First-principles data

formula & case & method & remark & result \\
\hline
a-In–Ga–Zn–O with cation ratio In:Ga:Zn = 1:3:2 & O atom (bonded to 1 In and 2 Ga at 1.89 to 2.10 Å), quenched structure 8, no defects & r2SCAN meta-GGA & such values missed their lab check; a learned potential made the glass & ¹⁷O QCC (C_Q) 2.89 MHz; quadrupolar asymmetry parameter η$_{Q}$ 0.75 \\
indium gallium oxide (amorphous, 1 In per 2 Ga) & O atom (bonded to 3 In; 2.93 Å from the defect) at interstitial H (charge +1; as a hydroxyl; nearest metals Ga at 2.3 Å, In at 2.4 Å, In at 2.6 Å, Ga at 2.7 Å and In at 2.9 Å) & LAK on r2SCAN geometries & such values missed their lab check; a learned potential made the glass & ¹⁷O QCC (C_Q) 2.80 MHz \\
indium gallium oxide (amorphous, 1 In per 1 Ga) & O atom (bonded to 2 In and 2 Ga; 2.84 Å from the defect) at an O vacancy (charge 0; the missing O was bonded to 1 In and 2 Ga; nearest metals In at 1.5 Å, Ga at 1.8 Å, Ga at 2.5 Å, Ga at 3.0 Å and Ga at 3.6 Å) & HSE06 on r2SCAN geometries & such values missed their lab check; a learned potential made the glass & ¹⁷O QCC (C_Q) 2.82 MHz \\
gallium zinc oxide (amorphous, 1 Ga per 1 Zn) & O atom (bonded to 1 Ga and 2 Zn; 2.62 Å from the defect) at an O vacancy holding one H (charge -1; as H on metal; the missing O was bonded to 2 Ga and 1 Zn; nearest metals Ga at 1.2 Å, Ga at 1.7 Å, Zn at 2.7 Å, Ga at 3.5 Å and Zn at 3.6 Å) & LAK on r2SCAN geometries & such values missed their lab check; a learned potential made the glass; metals trap two of the electrons; the sign means little, as η is near 1 & ¹⁷O QCC (C_Q) -4.61 MHz \\
a-In–Ga–Zn–O with cation ratio In:Ga:Zn = 1:2:1 & O atom (bonded to 1 In, 2 Ga and 1 Zn; 3.69 Å from the defect) at an O vacancy (charge 0; the missing O was bonded to 2 Ga and 1 Zn; nearest metals Ga at 1.6 Å, Ga at 1.9 Å, Zn at 2.6 Å, Ga at 3.0 Å and Ga at 3.1 Å) & HSE06 on r2SCAN geometries & such values missed their lab check; a learned potential made the glass & ¹⁷O QCC (C_Q) 1.45 MHz \\
amorphous In-Ga oxide (In:Ga = 1:5) & O atom (bonded to 3 Ga; 2.65 Å from the defect) at an O vacancy (charge 0; the missing O was bonded to 3 Ga; nearest metals Ga at 1.5 Å, Ga at 1.6 Å, Ga at 2.3 Å, In at 3.5 Å and Ga at 3.7 Å) & r2SCAN meta-GGA & such values missed their lab check; a learned potential made the glass & ¹⁷O QCC (C_Q) 4.34 MHz; quadrupolar asymmetry parameter η$_{Q}$ 0.82 \\
a-In–Ga–Zn–O with cation ratio In:Ga:Zn = 5:1:6 & O atom (bonded to 1 Ga and 2 Zn at 1.84 to 2.03 Å), quenched structure 7, no defects & HSE06 on r2SCAN geometries & such values missed their lab check; a learned potential made the glass & ¹⁷O QCC (C_Q) 2.55 MHz \\
amorphous In-Ga-Zn oxide (In:Ga:Zn = 4:1:1) & O atom (bonded to 2 In and 1 Zn; 2.66 Å from the defect) at an O vacancy (charge 0; the missing O was bonded to 4 In; nearest metals In at 1.8 Å, In at 2.1 Å, In at 2.2 Å, In at 2.8 Å and In at 3.5 Å) & HSE06 on r2SCAN geometries & such values missed their lab check; a learned potential made the glass; includes a lasting rearrangement of the glass & ¹⁷O QCC (C_Q) -2.86 MHz \\
gallium zinc oxide (amorphous, 2 Ga per 1 Zn) & O atom (bonded to 2 Ga and 1 Zn; 3.54 Å from the defect) at interstitial H (charge +1; as a hydroxyl; nearest metals Zn at 2.3 Å, Ga at 2.4 Å, Zn at 2.5 Å, Ga at 2.7 Å and Ga at 3.2 Å) & LAK on r2SCAN geometries & such values missed their lab check; a learned potential made the glass; includes a lasting rearrangement of the glass & ¹⁷O QCC (C_Q) 5.61 MHz \\
a-In–Ga–Zn–O with cation ratio In:Ga:Zn = 2:1:1 & O atom (bonded to 2 In, 1 Ga and 1 Zn; 2.78 Å from the defect) at an O vacancy with one H 2.3 Å away (charge -1; as H on metal; the missing O was bonded to 1 In and 2 Ga; the metals nearest to the vacant site are Ga at 1.7 Å, In at 1.7 Å, Ga at 2.2 Å, Zn at 3.2 Å and In at 3.2 Å) & LAK on r2SCAN geometries & such values missed their lab check; a learned potential made the glass; it may ionize in a larger cell; metals trap two of the electrons, and in HSE06 such forms are almost never as stable as charge +1 & ¹⁷O QCC (C_Q) -2.28 MHz \\
indium zinc oxide (amorphous, 1 In per 2 Zn) & O atom (neighbours Zn at 1.94 Å (which has 4 O), Zn at 1.98 Å (4 O), Zn at 2.02 Å (4 O), In at 2.13 Å (4 O); 2.59 Å from the defect) at an O vacancy holding two H (charge 0; as two H on metals; the missing O was bonded to 1 In and 3 Zn; nearest metals Zn at 1.8 Å, In at 1.8 Å, Zn at 2.2 Å, Zn at 2.7 Å and In at 3.2 Å) & r2SCAN meta-GGA & such values missed their lab check; a learned potential made the glass & ¹⁷O QCC (C_Q) -3.22 MHz; quadrupolar asymmetry parameter η$_{Q}$ 0.42 \\
a-In–Ga–Zn–O with cation ratio In:Ga:Zn = 2:1:3 & O atom (bonded to 1 Ga and 3 Zn; 2.79 Å from the defect) at interstitial H (charge -1; as H on metal; nearest metals Ga at 1.6 Å, In at 2.1 Å, In at 2.9 Å, Zn at 3.4 Å and Ga at 3.7 Å) & LAK on r2SCAN geometries & such values missed their lab check; a learned potential made the glass; usually not the lowest form at this charge; includes a lasting rearrangement of the glass & ¹⁷O QCC (C_Q) -2.41 MHz \\
amorphous Ga2O3 & O atom (bonded to 3 Ga; 3.30 Å from the defect) at interstitial H (charge -1; as a hydroxyl; nearest metals Ga at 2.3 Å, Ga at 2.5 Å, Ga at 2.7 Å, Ga at 2.8 Å and Ga at 3.0 Å) & LAK on r2SCAN geometries & such values missed their lab check; a learned potential made the glass; metals trap two of the electrons; includes a lasting rearrangement of the glass & ¹⁷O QCC (C_Q) 4.77 MHz \\
amorphous In-Ga-Zn oxide (In:Ga:Zn = 1:3:6) & O atom (bonded to 1 In and 3 Zn; 2.95 Å from the defect) at an O vacancy (charge +2; the missing O was bonded to 4 Zn; nearest metals Zn at 2.1 Å, Zn at 2.6 Å, Zn at 2.8 Å, Zn at 2.9 Å and Ga at 3.5 Å) & LAK on r2SCAN geometries & such values missed their lab check; a learned potential made the glass & ¹⁷O QCC (C_Q) -2.28 MHz \\
a-In–Ga–Zn–O with cation ratio In:Ga:Zn = 1:4:1 & O atom (bonded to 1 In, 1 Ga and 1 Zn at 1.83 to 2.05 Å), quenched structure 5, no defects & HSE06 on r2SCAN geometries & such values missed their lab check; a learned potential made the glass & ¹⁷O QCC (C_Q) 4.05 MHz \\
a-In–Ga–Zn–O with cation ratio In:Ga:Zn = 3:2:1 & O atom (bonded to 2 Ga and 1 Zn at 1.85 to 2.07 Å), quenched structure 5, no defects & r2SCAN meta-GGA & such values missed their lab check; a learned potential made the glass & ¹⁷O QCC (C_Q) 5.71 MHz; quadrupolar asymmetry parameter η$_{Q}$ 0.25 \\
am-InGaZnO$_{4}$ & O atom (bonded to 2 In, 1 Ga and 1 Zn; 2.79 Å from the defect) at an O vacancy (charge +2; the missing O was bonded to 1 In and 2 Zn; nearest metals Zn at 2.0 Å, In at 2.2 Å, Zn at 2.4 Å, Ga at 2.7 Å and Ga at 2.7 Å) & HSE06 on r2SCAN geometries & such values missed their lab check; a learned potential made the glass & ¹⁷O QCC (C_Q) -1.75 MHz \\
indium gallium oxide (amorphous, 3 In per 1 Ga) & O atom (bonded to 2 In and 1 Ga; 3.37 Å from the defect) at interstitial H (charge -1; as H on metal; nearest metals In at 1.8 Å, In at 2.0 Å, Ga at 2.9 Å, In at 3.1 Å and In at 3.3 Å) & r2SCAN meta-GGA & such values missed their lab check; a learned potential made the glass; usually not the lowest form at this charge & ¹⁷O QCC (C_Q) 5.77 MHz; quadrupolar asymmetry parameter η$_{Q}$ 0.50 \\
amorphous In-Ga oxide (In:Ga = 2:1) & O atom (bonded to 3 In and 1 Ga; 3.24 Å from the defect) at an O vacancy (charge +2; the missing O was bonded to 2 In and 2 Ga; nearest metals In at 2.1 Å, Ga at 2.2 Å, In at 2.2 Å, Ga at 2.5 Å and Ga at 3.7 Å) & LAK on r2SCAN geometries & such values missed their lab check; a learned potential made the glass & ¹⁷O QCC (C_Q) 1.90 MHz \\
amorphous In-Ga-Zn oxide (In:Ga:Zn = 4:2:3) & O atom (bonded to 2 In and 1 Ga; 3.23 Å from the defect) at an O vacancy holding one H (charge -1; as H on metal; the missing O was bonded to 3 In and 1 Zn; nearest metals In at 2.0 Å, In at 2.0 Å, Zn at 2.3 Å, In at 2.7 Å and Zn at 3.2 Å) & r2SCAN meta-GGA & such values missed their lab check; a learned potential made the glass; it may ionize in a larger cell; metals trap two of the electrons, and in HSE06 such forms are almost never as stable as charge +1 & ¹⁷O QCC (C_Q) 4.37 MHz; quadrupolar asymmetry parameter η$_{Q}$ 0.46 \\
a-In–Ga–Zn–O with cation ratio In:Ga:Zn = 1:1:2 & O atom (bonded to 2 In and 2 Zn; 3.13 Å from the defect) at an O vacancy (charge 0; the missing O was bonded to 1 Ga and 3 Zn; nearest metals Ga at 1.4 Å, Zn at 1.7 Å, Zn at 1.7 Å, Zn at 2.3 Å and Zn at 3.3 Å) & HSE06 on r2SCAN geometries & such values missed their lab check; a learned potential made the glass & ¹⁷O QCC (C_Q) 1.83 MHz \\
a-In–Ga–Zn–O with cation ratio In:Ga:Zn = 3:1:1 & O atom (neighbours Zn at 1.89 Å (which has 4 O), Zn at 1.94 Å (3 O), In at 2.05 Å (4 O); 2.42 Å from the defect) at an O vacancy holding one H (charge +1; as H on metal; the missing O was bonded to 2 In and 2 Zn; nearest metals Zn at 1.9 Å, Zn at 1.9 Å, In at 2.1 Å, In at 2.5 Å and Zn at 3.7 Å) & HSE06 on r2SCAN geometries & such values missed their lab check; a learned potential made the glass & ¹⁷O QCC (C_Q) 5.61 MHz; quadrupolar asymmetry parameter η$_{Q}$ 0.67 \\
gallium zinc oxide (amorphous, 1 Ga per 2 Zn) & O atom (bonded to 4 Zn at 1.93 to 1.99 Å), quenched structure 3, no defects & HSE06 on r2SCAN geometries & such values missed their lab check; a learned potential made the glass & ¹⁷O QCC (C_Q) -2.27 MHz \\
indium zinc oxide (amorphous, 1 In per 5 Zn) & O atom (bonded to 1 In and 3 Zn; 2.69 Å from the defect) at an O vacancy holding one H (charge -1; as H on metal; the missing O was bonded to 2 In and 1 Zn; nearest metals In at 1.7 Å, Zn at 1.8 Å, In at 2.6 Å, Zn at 2.8 Å and In at 3.0 Å) & LAK on r2SCAN geometries & such values missed their lab check; a learned potential made the glass; it may ionize in a larger cell; metals trap two of the electrons, and in HSE06 such forms are almost never as stable as charge +1 & ¹⁷O QCC (C_Q) -2.74 MHz \\
a-In–Ga–Zn–O with cation ratio In:Ga:Zn = 2:3:1 & O atom (bonded to 2 In and 1 Ga; 3.26 Å from the defect) at an O vacancy holding one H (charge +1; as H on metal; the missing O was bonded to 3 In and 1 Ga; nearest metals In at 2.3 Å, In at 2.4 Å, Ga at 2.4 Å, In at 2.5 Å and Ga at 2.8 Å) & r2SCAN meta-GGA & such values missed their lab check; a learned potential made the glass & ¹⁷O QCC (C_Q) 5.13 MHz; quadrupolar asymmetry parameter η$_{Q}$ 0.38 \\
a-In–Ga–Zn–O with cation ratio In:Ga:Zn = 1:1:4 & O atom (bonded to 2 Ga and 1 Zn; 3.43 Å from the defect) at an O vacancy with one H 4.2 Å away (charge -1; as H on metal; the missing O was bonded to 4 Zn; the metals nearest to the vacant site are Zn at 1.5 Å, Zn at 1.7 Å, In at 2.1 Å, Zn at 2.7 Å and Zn at 3.3 Å) & HSE06 on r2SCAN geometries & such values missed their lab check; a learned potential made the glass; it may ionize in a larger cell; metals trap two of the electrons, and in HSE06 such forms are almost never as stable as charge +1 & ¹⁷O QCC (C_Q) 5.16 MHz \\
gallium zinc oxide (amorphous, 1 Ga per 5 Zn) & O atom (bonded to 4 Zn at 1.95 to 2.06 Å) (the lower in coupling of 2 such), quenched structure 6, no defects & r2SCAN meta-GGA & such values missed their lab check; a learned potential made the glass & ¹⁷O QCC (C_Q) -1.68 MHz; quadrupolar asymmetry parameter η$_{Q}$ 0.27 \\
amorphous In-Zn oxide (In:Zn = 1:3) & O atom (bonded to 3 In; 3.06 Å from the defect) at an O vacancy with one H 2.4 Å away (charge -1; as H on metal; the missing O was bonded to 1 In and 3 Zn; the metals nearest to the vacant site are In at 1.7 Å, Zn at 1.8 Å, Zn at 2.0 Å, Zn at 2.3 Å and In at 3.3 Å) & r2SCAN meta-GGA & such values missed their lab check; a learned potential made the glass; it may ionize in a larger cell; metals trap two of the electrons, and in HSE06 such forms are almost never as stable as charge +1 & ¹⁷O QCC (C_Q) 4.67 MHz; quadrupolar asymmetry parameter η$_{Q}$ 0.81 \\
a-In–Ga–Zn–O with cation ratio In:Ga:Zn = 5:1:3 & O atom (bonded to 4 In at 2.07 to 2.46 Å), quenched structure 5, no defects & HSE06 on r2SCAN geometries & such values missed their lab check; a learned potential made the glass & ¹⁷O QCC (C_Q) 2.12 MHz \\